Calculated properties

We ran transition-state theory on r2SCAN+rVV10 (no better than guessing on published processes) on the initial uptake of bis(acetylacetonato)dicarbonylruthenium with no inhibitor on bare W(110) versus amorphous SiO2 with 4.1 OH per nm² (precursor at 10 Pa) (remark: this method missed its lab check on sticking probabilities; first steps on ideal surfaces, not a film's selectivity; one patch of a glass that a learned potential made; the slab has a lower form; this approach missed its lab check on selectivity; uptake on SiO2 is rough; uptake on W(110) may be too high) and found that its log10 of the W(110)/SiO2 uptake rate ratio at 250 °C is 11.9 and its log10 of the W(110)/SiO2 uptake rate ratio at 350 °C is 10.4.